formula & theory & remark & thermal conductivity (Allen-Feldman, 600 K) [W/(m K)] \\
\hline
melt-quenched amorphous Si$_{0.52}$Y$_{0.21}$Mg$_{0.17}$Al$_{0.1}$O$_{1.22}$N$_{0.3}$ & r2SCAN+rVV10 & a learned potential made the glass; this method failed its lab check; its conductivities tend to be low & 1.15 \\